Computed values

According to r²SCAN, a Ga atom (bonded to 4 O; 3.50 Å from the defect) at interstitial H (charge -1; as a hydroxyl; nearest metals Ga at 2.2 Å, In at 2.6 Å, Ga at 2.8 Å, Ga at 2.8 Å and Ga at 3.1 Å) in amorphous indium-gallium oxide (1:5 In:Ga) (remark: not checked against measurements; a learned potential made the glass; metals trap two of the electrons, and in HSE06 such forms are almost never as stable as charge +1; includes a lasting rearrangement of the glass; without the cell's charged background, about 0.2 eV higher per unit of positive charge; with the core hole its sign may differ) has an initial-state Ga 1s binding energy relative to the average for gallium in the defect-free film of 0.07 eV and a change in the atom's initial-state Ga 1s binding energy on introducing the defect of 0.30 eV.

At the r²SCAN level, a Ga atom (bonded to 4 O; 2.35 Å from the defect) at an O vacancy (charge +2; the missing O was bonded to 2 Ga and 1 Zn; nearest metals Zn at 2.0 Å, Ga at 2.4 Å, Ga at 3.0 Å, Zn at 3.5 Å and In at 3.6 Å) in amorphous InGaZnO_x (In/Ga/Zn molar ratio 1/4/1) (remark: not checked against measurements; a learned potential made the glass; without the cell's charged background, about 0.2 eV higher per unit of positive charge; with the core hole its sign may differ) shows an initial-state Ga 1s binding energy relative to the average for gallium in the defect-free film of 0.10 eV and a change in the atom's initial-state Ga 1s binding energy on introducing the defect of -0.02 eV.